harmonic transition-state theory on RPBE//rev-vdW-DF2 predicts that CH3CH2OH* dissociation to CH3CHOH* + H* on CH2CHCH2/Mo(110) with 2.7 CH2CHCH2 species/nm² (in-plane cell area 1.12 nm²) (remark: any barrier to entering the layer is left out) has a log10 γ (reaction probability per gas-phase collision with the surface, no blocking by the layer, 300 °C) of -12.5.